Simulation summary

When Li₂FeO₃ (C2/c) is calculated with r2SCAN+U, the maximum local magnetic moment is 3.41 μB, the volume magnetization μ_0M is 0.00 T and the min(E_non-FM) − E_FM is -15 meV per magnetic atom.

When Ti₃Sb₂Te (P6₃/mmc) is calculated with r²SCAN, the maximum local magnetic moment is 0.96 μB, the volume magnetization μ_0M is 0.00 T, the abs(P(E_F)) is 0.0 % and the min(E_non-FM) − E_FM is -50 meV per magnetic atom.

We ran r²SCAN on K₂UF₆ (P6̄2m) and found that its maximum local magnetic moment is 1.70 μB, its volume magnetization μ_0M is 0.00 T and its min(E_non-FM) − E_FM is -4 meV per magnetic atom.

When Fe₂IrSi (R3̄m) is calculated with r²SCAN, the maximum local magnetic moment is 2.97 μB, the volume magnetization μ_0M is 1.27 T, the abs(P(E_F)) is 7 % and the min(E_non-FM) − E_FM is 54 meV per magnetic atom.